formula  space group  system  theory  remark  energy relative to the Imm2 ordering [meV/atom]
GaIn2P3  Cm  Cm order  r²SCAN  doubtful: it includes the strain energy of another functional's geometry  8.585
BST50  Pmm2  -  rSCAN  doubtful: it includes the strain energy of another functional's geometry  -3.060
Sn2SiGeO8  Pmmm  -  PBEsol+D3  doubtful: it includes the strain energy of another functional's geometry  17.49
Sn2CaSrO6  Pmma  Pmma order with 33% unlike pairs  PBE  doubtful: it includes the strain energy of another functional's geometry  2.988